Computed values

a-InGaZnO4 (cooling rate 3 K/ps), O atom (bonded to 2 In, 1 Ga and 1 Zn; 2.98 Å from the defect) at an O vacancy holding one H (charge +1; as H on metal; the missing O was bonded to 1 In, 1 Ga and 1 Zn; nearest metals In at 1.7 Å, Ga at 2.1 Å, Zn at 2.2 Å, Zn at 2.8 Å and Ga at 3.0 Å) by r²SCAN (remark: not checked against measurements; a learned potential made the glass; without the cell's charged background, about 0.2 eV higher per unit of positive charge; with the core hole its sign may differ) => initial-state chemical shift of the O 1s binding energy from its mean in the defect-free film -0.10 eV, O 1s BE shift (initial state only, same atom, defective minus pristine) -0.03 eV
In-Ga-Zn oxide (amorphous, 5:1:3 metal atomic ratio), O atom (bonded to 1 In and 3 Zn; 2.95 Å from the defect) at interstitial H (charge +1; as a hydroxyl; nearest metals Zn at 2.6 Å, In at 2.8 Å, Zn at 2.8 Å, In at 2.9 Å and Ga at 3.0 Å) by r²SCAN (remark: not checked against measurements; a learned potential made the glass; includes a lasting rearrangement of the glass; without the cell's charged background, about 0.2 eV higher per unit of positive charge; with the core hole its sign may differ) => initial-state chemical shift of the O 1s binding energy from its mean in the defect-free film 0.43 eV, O 1s BE shift (initial state only, same atom, defective minus pristine) 0.59 eV
amorphous In2O3, O atom (bonded to 4 In; 3.43 Å from the defect) at an O vacancy (charge 0; the missing O was bonded to 3 In; nearest metals In at 1.8 Å, In at 1.8 Å, In at 2.5 Å, In at 3.4 Å and In at 3.7 Å) by r²SCAN (remark: not checked against measurements; a learned potential made the glass; with the core hole its sign may differ) => initial-state chemical shift of the O 1s binding energy from its mean in the defect-free film 0.18 eV, O 1s BE shift (initial state only, same atom, defective minus pristine) -0.16 eV
amorphous In-Ga-Zn oxide (In:Ga:Zn = 2:2:1), O atom (bonded to 2 In and 1 Ga; 3.53 Å from the defect) at interstitial H (charge +1; as a hydroxyl; nearest metals Ga at 2.5 Å, Ga at 2.5 Å, In at 2.6 Å, Ga at 2.7 Å and In at 3.1 Å) by r²SCAN (remark: not checked against measurements; a learned potential made the glass; without the cell's charged background, about 0.2 eV higher per unit of positive charge; with the core hole its sign may differ) => initial-state chemical shift of the O 1s binding energy from its mean in the defect-free film -0.51 eV, O 1s BE shift (initial state only, same atom, defective minus pristine) 0.18 eV
In-Ga-Zn oxide (amorphous, 5:1:6 metal atomic ratio), O atom (bonded to 1 In, 1 Ga and 1 Zn; to 1 In, 1 Ga and 2 Zn without the defect; 2.90 Å from the defect) at interstitial H (charge -1; as a hydroxyl; nearest metals Zn at 2.3 Å, Zn at 2.3 Å, Zn at 2.5 Å, In at 2.6 Å and Ga at 2.7 Å) by r²SCAN (remark: not checked against measurements; a learned potential made the glass; it may ionize in a larger cell; metals trap two of the electrons, and in HSE06 such forms are almost never as stable as charge +1; includes a lasting rearrangement of the glass; without the cell's charged background, about 0.2 eV higher per unit of positive charge; with the core hole its sign may differ) => initial-state chemical shift of the O 1s binding energy from its mean in the defect-free film -0.27 eV, O 1s BE shift (initial state only, same atom, defective minus pristine) -0.43 eV
a-GaZnO (Ga:Zn = 1:1), O atom (bonded to 2 Ga and 1 Zn; 2.74 Å from the defect) at an O vacancy holding two H (charge +2; as one H on metal and a hydroxyl; the missing O was bonded to 2 Ga and 2 Zn; nearest metals Ga at 1.8 Å, Zn at 2.6 Å, Zn at 2.9 Å, Ga at 3.0 Å and Zn at 3.1 Å) by r²SCAN (remark: not checked against measurements; a learned potential made the glass; without the cell's charged background, about 0.2 eV higher per unit of positive charge; with the core hole its sign may differ) => initial-state chemical shift of the O 1s binding energy from its mean in the defect-free film 0.37 eV, O 1s BE shift (initial state only, same atom, defective minus pristine) 0.00 eV
In-Ga-Zn oxide (amorphous, 1:3:6 metal atomic ratio), O atom (bonded to 1 In, 1 Ga and 2 Zn; 2.99 Å from the defect) at an O vacancy (charge 0; the missing O was bonded to 1 In, 2 Ga and 1 Zn; nearest metals Ga at 1.7 Å, Ga at 1.7 Å, Zn at 1.8 Å, In at 2.7 Å and Ga at 3.2 Å) by r²SCAN (remark: not checked against measurements; a learned potential made the glass; with the core hole its sign may differ) => initial-state chemical shift of the O 1s binding energy from its mean in the defect-free film 0.72 eV, O 1s BE shift (initial state only, same atom, defective minus pristine) 0.04 eV
In-Ga-Zn oxide (amorphous, 2:1:2 metal atomic ratio), O atom (bonded to 1 In and 3 Zn; 2.82 Å from the defect) at interstitial H (charge +1; as a hydroxyl; nearest metals In at 2.6 Å, In at 2.7 Å, Zn at 2.7 Å, Zn at 2.8 Å and Zn at 3.0 Å) by r²SCAN (remark: not checked against measurements; a learned potential made the glass; without the cell's charged background, about 0.2 eV higher per unit of positive charge; with the core hole its sign may differ) => initial-state chemical shift of the O 1s binding energy from its mean in the defect-free film -0.12 eV, O 1s BE shift (initial state only, same atom, defective minus pristine) -0.03 eV
a-InGaO (In:Ga = 2:1), O atom (bonded to 3 Ga; 3.69 Å from the defect) at interstitial H (charge +1; as a hydroxyl; nearest metals Ga at 2.5 Å, Ga at 2.6 Å, In at 2.7 Å, In at 2.8 Å and In at 2.9 Å) by r²SCAN (remark: not checked against measurements; a learned potential made the glass; without the cell's charged background, about 0.2 eV higher per unit of positive charge; with the core hole its sign may differ) => initial-state chemical shift of the O 1s binding energy from its mean in the defect-free film 0.69 eV, O 1s BE shift (initial state only, same atom, defective minus pristine) 0.04 eV
amorphous In-Ga-Zn oxide (In:Ga:Zn = 4:2:3), O atom (bonded to 3 In and 1 Ga; 3.17 Å from the defect) at an O vacancy holding one H (charge -1; as H on metal; the missing O was bonded to 2 In and 1 Ga; nearest metals In at 1.9 Å, In at 2.1 Å, Ga at 2.9 Å, In at 3.1 Å and Ga at 3.2 Å) by r²SCAN (remark: not checked against measurements; a learned potential made the glass; it may ionize in a larger cell; metals trap two of the electrons, and in HSE06 such forms are almost never as stable as charge +1; includes a lasting rearrangement of the glass; without the cell's charged background, about 0.2 eV higher per unit of positive charge; with the core hole its sign may differ) => initial-state chemical shift of the O 1s binding energy from its mean in the defect-free film -0.26 eV, O 1s BE shift (initial state only, same atom, defective minus pristine) -0.68 eV
a-InGaO (In:Ga = 1:5), O atom (bonded to 2 In and 1 Ga; 3.16 Å from the defect) at an O vacancy (charge +2; the missing O was bonded to 2 In and 2 Ga; nearest metals Ga at 2.0 Å, In at 2.4 Å, In at 3.0 Å, Ga at 3.1 Å and In at 3.3 Å) by r²SCAN (remark: not checked against measurements; a learned potential made the glass; includes a lasting rearrangement of the glass; without the cell's charged background, about 0.2 eV higher per unit of positive charge; with the core hole its sign may differ) => initial-state chemical shift of the O 1s binding energy from its mean in the defect-free film -0.27 eV, O 1s BE shift (initial state only, same atom, defective minus pristine) 0.38 eV
a-InZnO (In:Zn = 1:1), O atom (bonded to 3 In and 1 Zn; 3.02 Å from the defect) at interstitial H (charge -1; as H on metal; nearest metals Zn at 1.6 Å, In at 2.1 Å, In at 2.3 Å, Zn at 2.6 Å and Zn at 3.1 Å) by r²SCAN (remark: not checked against measurements; a learned potential made the glass; usually not the lowest form at this charge; includes a lasting rearrangement of the glass; without the cell's charged background, about 0.2 eV higher per unit of positive charge; with the core hole its sign may differ) => initial-state chemical shift of the O 1s binding energy from its mean in the defect-free film 0.42 eV, O 1s BE shift (initial state only, same atom, defective minus pristine) 0.17 eV
In-Ga-Zn oxide (amorphous, 4:1:1 metal atomic ratio), O atom (bonded to 3 In and 1 Ga; to 2 In and 1 Ga without the defect; 3.63 Å from the defect) at interstitial H (charge -1; as a hydroxyl; nearest metals Ga at 2.4 Å, In at 2.6 Å, In at 2.7 Å, In at 2.8 Å and In at 3.2 Å) by r²SCAN (remark: not checked against measurements; a learned potential made the glass; metals trap two of the electrons, and in HSE06 such forms are almost never as stable as charge +1; includes a lasting rearrangement of the glass; without the cell's charged background, about 0.2 eV higher per unit of positive charge; with the core hole its sign may differ) => initial-state chemical shift of the O 1s binding energy from its mean in the defect-free film 0.10 eV, O 1s BE shift (initial state only, same atom, defective minus pristine) -0.04 eV
a-GaZnO (Ga:Zn = 2:1), O atom (bonded to 2 Ga and 1 Zn; 2.42 Å from the defect) at interstitial H (charge -1; as H on metal; nearest metals Ga at 1.6 Å, Ga at 1.9 Å, Ga at 2.6 Å, Zn at 2.7 Å and Zn at 3.2 Å) by r²SCAN (remark: not checked against measurements; a learned potential made the glass; usually not the lowest form at this charge; without the cell's charged background, about 0.2 eV higher per unit of positive charge; with the core hole its sign may differ) => initial-state chemical shift of the O 1s binding energy from its mean in the defect-free film -0.37 eV, O 1s BE shift (initial state only, same atom, defective minus pristine) -0.29 eV
amorphous In-Zn oxide (In:Zn = 1:5), O atom (bonded to 4 Zn; 2.69 Å from the defect) at an O vacancy (charge 0; the missing O was bonded to 4 Zn; nearest metals Zn at 1.7 Å, Zn at 1.9 Å, Zn at 2.1 Å, Zn at 2.8 Å and Zn at 2.9 Å) by r²SCAN (remark: not checked against measurements; a learned potential made the glass; it may ionize in a larger cell; with the core hole its sign may differ) => initial-state chemical shift of the O 1s binding energy from its mean in the defect-free film 0.15 eV, O 1s BE shift (initial state only, same atom, defective minus pristine) 0.17 eV
HfO2/SiO2 (La-doped) on Si(001), model's only O atom bonded to two Hf and one Si in the amorphous SiO2 on the channel's upper face in a stack by PBEsol on HSE06 geometries (remark: atoms' shifts narrowly missed their lab check; one small model of the interface) => initial-state O 1s binding-energy shift (relative to the mean line inside the amorphous SiO2 on the channel's upper face) 0.13 eV
In-Ga-Zn oxide (amorphous, 3:1:1 metal atomic ratio), O atom (bonded to 1 In and 2 Zn; to 1 In and 3 Zn without the defect; 1.68 Å from the defect) at an O vacancy holding two H (charge +2; as one H on metal and a hydroxyl; the missing O was bonded to 3 In; nearest metals In at 1.8 Å, In at 2.5 Å, In at 2.7 Å, Zn at 3.3 Å and In at 3.5 Å) by r²SCAN (remark: not checked against measurements; a learned potential made the glass; without the cell's charged background, about 0.2 eV higher per unit of positive charge; with the core hole its sign may differ) => initial-state chemical shift of the O 1s binding energy from its mean in the defect-free film -0.13 eV, O 1s BE shift (initial state only, same atom, defective minus pristine) -0.07 eV
amorphous In-Zn oxide (In:Zn = 1:3), O atom (bonded to 1 In and 3 Zn; 3.60 Å from the defect) at interstitial H (charge +1; as a hydroxyl; nearest metals Zn at 2.3 Å, Zn at 2.4 Å, Zn at 2.5 Å, Zn at 2.6 Å and Zn at 2.7 Å) by r²SCAN (remark: not checked against measurements; a learned potential made the glass; without the cell's charged background, about 0.2 eV higher per unit of positive charge; with the core hole its sign may differ) => initial-state chemical shift of the O 1s binding energy from its mean in the defect-free film 0.65 eV, O 1s BE shift (initial state only, same atom, defective minus pristine) 0.64 eV
In-Ga-Zn oxide (amorphous, 1:4:1 metal atomic ratio), O atom (bonded to 3 Ga and 1 Zn; 3.48 Å from the defect) at an O vacancy holding one H (charge -1; as H on metal; the missing O was bonded to 1 In and 2 Ga; nearest metals Ga at 1.5 Å, In at 1.6 Å, Ga at 2.3 Å, Ga at 3.3 Å and Zn at 3.6 Å) by r²SCAN (remark: not checked against measurements; a learned potential made the glass; metals trap two of the electrons, and in HSE06 such forms are almost never as stable as charge +1; without the cell's charged background, about 0.2 eV higher per unit of positive charge; with the core hole its sign may differ) => initial-state chemical shift of the O 1s binding energy from its mean in the defect-free film 1.20 eV, O 1s BE shift (initial state only, same atom, defective minus pristine) -0.12 eV
a-InGaO (In:Ga = 1:1), O atom (bonded to 2 In and 1 Ga; 2.92 Å from the defect) at interstitial H (charge -1; as H on metal; nearest metals Ga at 1.7 Å, In at 2.0 Å, In at 2.7 Å, Ga at 3.0 Å and In at 3.6 Å) by r²SCAN (remark: not checked against measurements; a learned potential made the glass; usually not the lowest form at this charge; without the cell's charged background, about 0.2 eV higher per unit of positive charge; with the core hole its sign may differ) => initial-state chemical shift of the O 1s binding energy from its mean in the defect-free film -0.80 eV, O 1s BE shift (initial state only, same atom, defective minus pristine) -0.25 eV
amorphous In-Ga-Zn oxide (In:Ga:Zn = 10:1:1), O atom (bonded to 3 In; 2.32 Å from the defect) at interstitial H (charge -1; as a hydroxyl; nearest metals In at 2.6 Å, Ga at 2.6 Å, Ga at 2.8 Å, In at 2.8 Å and In at 3.1 Å) by r²SCAN (remark: not checked against measurements; a learned potential made the glass; it may ionize in a larger cell; metals trap two of the electrons, and in HSE06 such forms are almost never as stable as charge +1; includes a lasting rearrangement of the glass; without the cell's charged background, about 0.2 eV higher per unit of positive charge; with the core hole its sign may differ) => initial-state chemical shift of the O 1s binding energy from its mean in the defect-free film 0.10 eV, O 1s BE shift (initial state only, same atom, defective minus pristine) 0.13 eV
In-Ga-Zn oxide (amorphous, 2:1:1 metal atomic ratio), O atom (bonded to 1 In and 2 Ga; 3.35 Å from the defect) at interstitial H (charge +1; as a hydroxyl; nearest metals Ga at 2.4 Å, In at 2.7 Å, In at 2.8 Å, Ga at 2.9 Å and Zn at 3.0 Å) by r²SCAN (remark: not checked against measurements; a learned potential made the glass; without the cell's charged background, about 0.2 eV higher per unit of positive charge; with the core hole its sign may differ) => initial-state chemical shift of the O 1s binding energy from its mean in the defect-free film 0.42 eV, O 1s BE shift (initial state only, same atom, defective minus pristine) 0.06 eV
amorphous In-Ga-Zn oxide (In:Ga:Zn = 1:3:2), O atom (bonded to 1 In, 1 Ga and 1 Zn; 3.87 Å from the defect) at interstitial H (charge -1; as a hydroxyl; nearest metals Ga at 2.3 Å, Zn at 2.6 Å, Ga at 2.7 Å, Zn at 2.9 Å and Zn at 3.3 Å) by r²SCAN (remark: not checked against measurements; a learned potential made the glass; metals trap two of the electrons, and in HSE06 such forms are almost never as stable as charge +1; without the cell's charged background, about 0.2 eV higher per unit of positive charge; with the core hole its sign may differ) => initial-state chemical shift of the O 1s binding energy from its mean in the defect-free film -0.91 eV, O 1s BE shift (initial state only, same atom, defective minus pristine) -0.07 eV
amorphous Al2O3 on (-201) β-Ga2O3, model's only O atom bonded to two Al and two Ga in the β-Ga2O3 in a stack by PBEsol on HSE06 geometries (remark: atoms' shifts narrowly missed their lab check; one small model of the interface; the glass has partly ordered) => initial-state O 1s binding-energy shift (relative to the mean line inside the β-Ga2O3) -0.20 eV
a-InZnO (In:Zn = 1:2), O atom (bonded to 4 Zn; 3.39 Å from the defect) at an O vacancy holding two H (charge +2; as one H on metal and a hydroxyl; the missing O was bonded to 2 In and 2 Zn; nearest metals Zn at 2.0 Å, In at 2.1 Å, In at 2.6 Å, Zn at 3.0 Å and Zn at 3.0 Å) by r²SCAN (remark: not checked against measurements; a learned potential made the glass; without the cell's charged background, about 0.2 eV higher per unit of positive charge; with the core hole its sign may differ) => initial-state chemical shift of the O 1s binding energy from its mean in the defect-free film 0.38 eV, O 1s BE shift (initial state only, same atom, defective minus pristine) 0.20 eV
In-Ga-Zn oxide (amorphous, 2:3:1 metal atomic ratio), O atom (bonded to 1 In, 1 Ga and 2 Zn; 3.90 Å from the defect) at an O vacancy holding two H (charge +2; as one H on metal and a hydroxyl; the missing O was bonded to 1 In and 2 Ga; nearest metals Ga at 2.0 Å, In at 2.0 Å, Ga at 2.5 Å, Zn at 3.5 Å and Ga at 3.5 Å) by r²SCAN (remark: not checked against measurements; a learned potential made the glass; without the cell's charged background, about 0.2 eV higher per unit of positive charge; with the core hole its sign may differ) => initial-state chemical shift of the O 1s binding energy from its mean in the defect-free film 0.23 eV, O 1s BE shift (initial state only, same atom, defective minus pristine) 0.04 eV
amorphous In-Ga-Zn oxide (In:Ga:Zn = 1:1:2), O atom (bonded to 1 Ga and 2 Zn; 3.29 Å from the defect) at an O vacancy holding one H (charge +1; as H on metal; the missing O was bonded to 2 In and 2 Zn; nearest metals In at 1.9 Å, Zn at 2.5 Å, In at 2.6 Å, Zn at 3.0 Å and Zn at 3.4 Å) by r²SCAN (remark: not checked against measurements; a learned potential made the glass; without the cell's charged background, about 0.2 eV higher per unit of positive charge; with the core hole its sign may differ) => initial-state chemical shift of the O 1s binding energy from its mean in the defect-free film -0.35 eV, O 1s BE shift (initial state only, same atom, defective minus pristine) -0.07 eV
amorphous Ga2O3, O atom (bonded to 4 Ga; 3.29 Å from the defect) at an O vacancy holding one H (charge -1; as H on metal; the missing O was bonded to 3 Ga; nearest metals Ga at 1.8 Å, Ga at 1.9 Å, Ga at 2.4 Å, Ga at 3.3 Å and Ga at 3.6 Å) by r²SCAN (remark: not checked against measurements; a learned potential made the glass; metals trap two of the electrons, and in HSE06 such forms are almost never as stable as charge +1; without the cell's charged background, about 0.2 eV higher per unit of positive charge; with the core hole its sign may differ) => initial-state chemical shift of the O 1s binding energy from its mean in the defect-free film -0.27 eV, O 1s BE shift (initial state only, same atom, defective minus pristine) 0.17 eV
amorphous Ga-Zn oxide (Ga:Zn = 1:5), O atom (neighbours Ga at 1.83 Å (which has 4 O), Zn at 1.95 Å (4 O), Zn at 2.04 Å (4 O), Zn at 2.10 Å (5 O)), defect-free, quenched sample 2 by r²SCAN (remark: not checked against measurements; a learned potential made the glass) => initial-state chemical shift of the O 1s binding energy from its mean in the defect-free film 0.01 eV
In-Ga-Zn oxide (amorphous, 3:1:2 metal atomic ratio), O atom (bonded to 4 In; 2.68 Å from the defect) at an O vacancy (charge 0; the missing O was bonded to 4 In; nearest metals In at 1.7 Å, In at 2.1 Å, In at 2.2 Å, In at 2.4 Å and Ga at 3.4 Å) by r²SCAN (remark: not checked against measurements; a learned potential made the glass; includes a lasting rearrangement of the glass; with the core hole its sign may differ) => initial-state chemical shift of the O 1s binding energy from its mean in the defect-free film 0.38 eV, O 1s BE shift (initial state only, same atom, defective minus pristine) -0.20 eV
In-Ga-Zn oxide (amorphous, 1:1:4 metal atomic ratio), O atom (bonded to 2 In and 2 Zn; 2.76 Å from the defect) at an O vacancy (charge +2; the missing O was bonded to 1 In, 1 Ga and 1 Zn; nearest metals In at 2.3 Å, Zn at 2.5 Å, Ga at 2.7 Å, In at 3.4 Å and In at 3.5 Å) by r²SCAN (remark: not checked against measurements; a learned potential made the glass; without the cell's charged background, about 0.2 eV higher per unit of positive charge; with the core hole its sign may differ) => initial-state chemical shift of the O 1s binding energy from its mean in the defect-free film 0.49 eV, O 1s BE shift (initial state only, same atom, defective minus pristine) 0.12 eV
a-InGaO (In:Ga = 3:1), O atom (bonded to 4 In; 3.52 Å from the defect) at an O vacancy (charge +2; the missing O was bonded to 1 In and 2 Ga; nearest metals Ga at 2.1 Å, In at 2.3 Å, Ga at 2.8 Å, In at 3.4 Å and Ga at 3.4 Å) by r²SCAN (remark: not checked against measurements; a learned potential made the glass; includes a lasting rearrangement of the glass; without the cell's charged background, about 0.2 eV higher per unit of positive charge; with the core hole its sign may differ) => initial-state chemical shift of the O 1s binding energy from its mean in the defect-free film 0.30 eV, O 1s BE shift (initial state only, same atom, defective minus pristine) 0.39 eV